Y2Pd2Ga (Immm) was studied in r²SCAN, where its energy of formation equals -0.9 eV/atom. Ca5Ga2P6 (Pbam) was studied in r²SCAN, where its energy above hull equals 0.0 meV/atom, its cohesive energy equals 3.93 eV/atom and its density equals 3.06 g/cm³. Within r²SCAN+U, RaCeCl4 (C2/c) is found to have a calculated least direct gap of 0.08 eV and a calculated band gap with spin-orbit coupling of 0.08 eV. Within r²SCAN, V2Ni9Pt (P4/mmm) is found to have a net moment of 0.0 μB/atom. Within r²SCAN, Ho4RhCd (F-43m) is found to have a unscreened plasma energy of free electrons of 1.55 eV, a lowest plasmon of 12.37 eV, a sunlight absorbed by an opaque piece of 43 %, a daylight through a 10 nm film of 22 % and a mean interband ε2 from 800 to 2500 nm of 39. Zr3Pt3Zn2Al (Amm2) was studied in r²SCAN, where its colour CIELAB (L*) equals 80, its colour CIELAB (a*) equals -1, its colour CIELAB (b*) equals 5 and its colour CIELAB (C*) equals 5. Within r²SCAN, VO2F (P212121) is found to have an energy of formation of -2.6 eV/atom. Within r²SCAN+rVV10, AgGaSnTe4 (I-4) is found to have an elastic constant (C16) of -1.0 GPa.